Computed values

An O atom (neighbours In at 2.16 Å (which has 4 O), In at 2.18 Å (5 O), In at 2.21 Å (6 O), In at 2.21 Å (6 O); 2.53 Å from the defect) at an O vacancy holding one H (charge -1; as H on metal; the missing O was bonded to 3 In; nearest metals In at 1.7 Å, In at 2.3 Å, In at 2.5 Å, In at 3.0 Å and In at 3.0 Å) in amorphous In-Zn oxide (In:Zn = 2:1) was studied in HSE06 on r2SCAN geometries (remark: such values missed their lab check; a learned potential made the glass; the structure isn't a minimum in HSE06; it may ionize in a larger cell; metals trap two of the electrons, and in HSE06 such forms are almost never as stable as charge +1), where its NQCC C_Q for ¹⁷O equals 1.68 MHz and its quadrupolar asymmetry parameter η_Q equals 0.42. Within HSE06 on r2SCAN geometries, an O atom (bonded to 3 In; 3.02 Å from the defect) at interstitial H (charge -1; as a hydroxyl; nearest metals In at 2.7 Å, In at 2.8 Å, In at 2.9 Å, In at 3.2 Å and In at 3.7 Å) in am-In2O3 (remark: such values missed their lab check; a learned potential made the glass; metals trap two of the electrons, and in HSE06 such forms are almost never as stable as charge +1) is found to have a NQCC C_Q for ¹⁷O of 6.58 MHz. An O atom (bonded to 2 In, 1 Ga and 1 Zn; to 3 In and 1 Zn without the defect; 3.38 Å from the defect) at interstitial H (charge +1; as a hydroxyl; nearest metals Ga at 2.5 Å, In at 2.6 Å, Ga at 2.6 Å, In at 2.7 Å and In at 2.8 Å) in amorphous In-Ga-Zn oxide (In:Ga:Zn = 3:2:1) was studied in DFT-r2SCAN (remark: such values missed their lab check; a learned potential made the glass), where its NQCC C_Q for ¹⁷O equals 1.56 MHz and its quadrupolar asymmetry parameter η_Q equals 0.37. An O atom (bonded to 1 Ga and 3 Zn; 3.35 Å from the defect) at an O vacancy holding one H (charge +1; as H on metal; the missing O was bonded to 1 Ga and 3 Zn; nearest metals Zn at 1.8 Å, Zn at 1.8 Å, Zn at 2.7 Å, Zn at 2.9 Å and Ga at 2.9 Å) in amorphous In-Ga-Zn-O (In:Ga:Zn = 1:3:6) was studied in HSE06 on r2SCAN geometries (remark: such values missed their lab check; a learned potential made the glass; includes a lasting rearrangement of the glass; the sign means little, as η is near 1), where its NQCC C_Q for ¹⁷O equals -2.38 MHz.